{"formula": "HfRh6Sn", "sg": "P4/mmm", "xc": "GGA-PBEsol", "electronic density of states near the Fermi level (within about 0.2 eV) [states/eV per atom]": 0.903}
{"formula": "tetragonal YAlCu₂O₂Se₂", "sg": "P4mm, #99", "case": "in the YScCu₂O₂Se₂ lattice", "xc": "SCAN+rVV10", "electronic density of states near the Fermi level (within about 0.2 eV) [states/eV per atom]": 0.050}
{"formula": "TiNb3Ga4", "sg": "Pmm2", "case": "+3% biaxial strain in the (001) plane, other dimensions held", "xc": "GGA-PBEsol", "electronic density of states near the Fermi level (within about 0.2 eV) [states/eV per atom]": 0.464, "strain energy [meV atom⁻¹]": 31.33, "direction-averaged in-plane stress σip (positive for tension) [GPa]": 9.615}
{"formula": "hexagonal TiVAs", "sg": "P6̄2m, #189", "xc": "GGA-PBEsol", "electronic density of states near the Fermi level (within about 0.2 eV) [states/eV per atom]": 0.880, "spin polarisation near the Fermi level [%]": -36.28, "largest single-site spin moment (m_max) [μ_B]": 0.919}
{"formula": "monoclinic Fe₂Pt₂PdNi₂", "sg": "C2/m, #12", "case": "+1% [001] uniaxial strain", "xc": "r²SCAN", "electronic density of states near the Fermi level (within about 0.2 eV) [states/eV per atom]": 0.750, "spin polarisation near the Fermi level [%]": -66.06, "largest single-site spin moment (m_max) [μ_B]": 3.151}
{"formula": "PtAu2AgIn2", "sg": "R3m", "case": "at 6 GPa", "xc": "MN15-L", "electronic density of states near the Fermi level (within about 0.2 eV) [states/eV per atom]": 0.341}
{"formula": "orthorhombic SrCuO₂", "case": "-1.2% [001] uniaxial strain", "xc": "r²SCAN", "electronic density of states near the Fermi level (within about 0.2 eV) [states/eV per atom]": 0.169, "strain energy [meV atom⁻¹]": 1.432, "uniaxial normal stress (compression negative) [GPa]": -2.400}
{"formula": "trigonal Y₂Pd₄In₃", "sg": "P3̄m1, #164", "xc": "r²SCAN+rVV10", "electronic density of states near the Fermi level (within about 0.2 eV) [states/eV per atom]": 0.417}
{"formula": "TiNiGe4", "sg": "F222", "xc": "vdW-DF", "electronic density of states near the Fermi level (within about 0.2 eV) [states/eV per atom]": 0.548}
{"formula": "Sc4Pd3In", "sg": "R-3m", "xc": "r²SCAN+rVV10", "electronic density of states near the Fermi level (within about 0.2 eV) [states/eV per atom]": 0.549}
{"formula": "orthorhombic TiPt₃Al₅", "sg": "Imm2, #44", "case": "+3% axial strain along [100] at fixed cross-section", "xc": "OFR2", "electronic density of states near the Fermi level (within about 0.2 eV) [states/eV per atom]": 0.579}
{"formula": "tetragonal Ti₂Co", "sg": "I4/mcm, #140", "xc": "GGA-PBEsol", "electronic density of states near the Fermi level (within about 0.2 eV) [states/eV per atom]": 1.358}
{"formula": "orthorhombic HfPd₅", "sg": "Cmmm, #65", "xc": "HSE06", "electronic density of states near the Fermi level (within about 0.2 eV) [states/eV per atom]": 0.213}
{"formula": "tetragonal Li₃BiSe₄", "sg": "I4/mmm, #139", "xc": "optB88-vdW", "electronic density of states near the Fermi level (within about 0.2 eV) [states/eV per atom]": 0.885}
{"formula": "trigonal BaIrSiO₆", "sg": "P312, #149", "case": "+2.25% [0001]/[112̄0] shear strain", "xc": "rev-vdW-DF2", "electronic density of states near the Fermi level (within about 0.2 eV) [states/eV per atom]": 0.649, "spin polarisation near the Fermi level [%]": 27.47, "largest single-site spin moment (m_max) [μ_B]": 0.793}
{"formula": "orthorhombic MoSi₃C₄", "sg": "Amm2, #38", "case": "at p = 6 GPa", "xc": "BEEF-vdW", "electronic density of states near the Fermi level (within about 0.2 eV) [states/eV per atom]": 0.293}